Computed values

compound, case, theory, remark, energy of mixing from Hf3Se5Te and Hf3Se5S as such sheets [meV/atom]
Hf₆Se₁₀TeS, atomically thin sheet, HSE, doubtful: it includes the strain energy of another functional's geometry, -1.662